Calculated properties

At the HSE06 level, Nb on Hf's site next to Si on Hf's site in monoclinic HfO2 (P21/c) (charge -1, spin 1, about C1 symmetry, nucleus: Hf with 7 O at 2.05 to 2.27 Å, 3.46 Å from the atom with the most spin) (remark: hardly checked against measurements for such a metal; the isotropic part lacks core polarization) shows a ¹⁷⁷Hf principal hyperfine coupling constant (smallest in magnitude) of 4.99 MHz, a principal component of A(¹⁷⁷Hf) with the second-largest magnitude of 5.35 MHz and a largest-magnitude principal value of the ¹⁷⁷Hf hyperfine tensor of 5.54 MHz.